Calculated properties

crystal & space group & functional & result \\
\hline
AlV3Zr2 & R-3m & r²SCAN & elastic constant (C11) 150 GPa; elastic constant (C12) 76.6 GPa; elastic constant (C13) 68.1 GPa; elastic constant (C33) 215 GPa; elastic constant (C44) 57.4 GPa; elastic constant (C14) 7.9 GPa \\
HfNi5P2 & Immm & r²SCAN & elastic constant (C11) 312 GPa; elastic constant (C12) 128 GPa; elastic constant (C13) 158 GPa; elastic constant (C22) 411 GPa; elastic constant (C23) 143 GPa; elastic constant (C33) 321 GPa \\
PdGeTe4 & P2/m & r2SCAN+rVV10 & elastic constant (C46) 13.9 GPa \\
Ba2Fe3LaO8 & P4/mmm & r2SCAN+U & elastic constant (C11) 231 GPa; elastic constant (C12) 144 GPa; elastic constant (C13) 84.6 GPa; elastic constant (C33) 190 GPa; elastic constant (C44) 72.4 GPa; elastic constant (C66) 120 GPa \\
Tl2Mn(H2P2O7)2·2H2O & P-1 & r2SCAN+U & elastic constant (C45) 0.3 GPa; elastic constant (C46) 0.4 GPa; elastic constant (C56) 0.4 GPa \\
BaSr3Ge2 & Pmc21 & r²SCAN & elastic constant (C44) 16.3 GPa; elastic constant (C55) 23.4 GPa; elastic constant (C66) 16.0 GPa \\
Fe2MgO4 & Imma & r2SCAN+U & elastic constant (C44) 99.6 GPa; elastic constant (C55) 102 GPa; elastic constant (C66) 62.7 GPa \\
C16H18N4Na2O12V2 & P-1 & r2SCAN+rVV10 & elastic constant (C24) -2.9 GPa; elastic constant (C25) 3.1 GPa; elastic constant (C26) 9.7 GPa; elastic constant (C34) 3.5 GPa; elastic constant (C35) 2.8 GPa; elastic constant (C36) 1.7 GPa \\
orthorhombic BaNb2O6 & C2221 & r²SCAN & elastic constant (C44) 42.2 GPa; elastic constant (C55) 59.5 GPa; elastic constant (C66) 58.7 GPa \\
NaSmTe2 & R-3m & r2SCAN+rVV10 & elastic constant (C11) 70.5 GPa; elastic constant (C12) 18.8 GPa; elastic constant (C13) 19.9 GPa; elastic constant (C33) 46.3 GPa; elastic constant (C44) 20.7 GPa; elastic constant (C14) 6.5 GPa \\
La2CoNi3As4 & P-4m2 & r²SCAN & elastic constant (C11) 195 GPa; elastic constant (C12) 74.1 GPa; elastic constant (C13) 86.7 GPa; elastic constant (C33) 198 GPa; elastic constant (C44) 82.1 GPa; elastic constant (C66) 57.5 GPa \\
MnSe4Te & C2/m & r2SCAN+rVV10 & elastic constant (C11) 33.8 GPa; elastic constant (C12) 16.1 GPa; elastic constant (C13) 22.1 GPa; elastic constant (C22) 98.5 GPa; elastic constant (C23) 24.5 GPa; elastic constant (C33) 86.5 GPa \\
BBaIr2Zn2 & P4/mmm & r²SCAN & elastic constant (C11) 314 GPa; elastic constant (C12) 82.0 GPa; elastic constant (C13) 36.0 GPa; elastic constant (C33) 122 GPa; elastic constant (C44) 60.8 GPa; elastic constant (C66) 83.0 GPa \\
As2Ba6Pt & C2/m & r2SCAN+rVV10 & elastic constant (C44) 5.6 GPa; elastic constant (C55) 9.7 GPa; elastic constant (C66) 6.1 GPa; elastic constant (C15) 1.4 GPa; elastic constant (C25) 2.5 GPa; elastic constant (C35) 4.2 GPa \\
As3Ge2Si & C2/m & r2SCAN+rVV10 & elastic constant (C44) 24.5 GPa; elastic constant (C55) 20.8 GPa; elastic constant (C66) 31.1 GPa; elastic constant (C15) 15.2 GPa; elastic constant (C25) 8.3 GPa; elastic constant (C35) 19.4 GPa \\
β-B2CaH8 & P42/m & r²SCAN & elastic constant (C16) 4.2 GPa \\